Calculations on the gas-phase reaction IrF6 + NH3 → IrF5(NH2) + HF with ωB97M(2)//PBE0-D3(BJ) (remark: not checked against measurements; the barrier from the reactants' complex may be much higher) yield a one-step enthalpic barrier at 298 K, measured from the isolated reactants of 91.1 kJ mol⁻¹.
Calculations on the recoil ejection of N from the surface of β-Si3N4(0001) with 6.0 OH and 6.0 NH per nm² (kick along the outward normal to the N atom, which has 3 N-Si bonds to the surface and lies 1.18 Å below the highest atom, 1.50 nm² cell at 0 K) with r2SCAN molecular dynamics (remark: not checked against measurements) yield a recoil energy threshold of 13.8 eV and a ratio of threshold recoil energy to frozen-atom removal energy of 1.18.
Calculations on an O atom (bonded to 2 Ga and 1 Zn; 2.86 Å from the defect) at interstitial H (charge -1; as H on metal; nearest metals Ga at 1.6 Å, Ga at 2.4 Å, In at 2.4 Å, Zn at 2.5 Å and Zn at 3.2 Å) in amorphous InGaZnO_x (In/Ga/Zn molar ratio 1/1/2) with LAK on r2SCAN geometries (remark: such values missed their lab check; a learned potential made the glass; usually not the lowest form at this charge) yield a nuclear quadrupole coupling constant C_Q of ¹⁷O of 3.82 MHz.
Calculations on W–O bond cleavage in WO₂(OH)-OWO₂OH (WO₃ cluster model) by HO₂⁻ in aqueous solution with the anion's O–O bond left intact (plus 3 explicit H2O, etchant conc. 1 M, route beginning with attachment of the incoming group to the metal) with B3LYP-D4/C-PCM (remark: this method missed its lab check; rough, as its top isn't a saddle; the metal has fewer neighbors than in many solids, so may react far more easily than its film; the metal may hold too few waters; ωB97M-V's barriers on metals are below measured ones; forms with a further bridge, which can be much lower, were left out) yield a free energy rise between the two structures that determine the ωB97M-V barrier (25 °C) of 22.7 kJ mol⁻¹.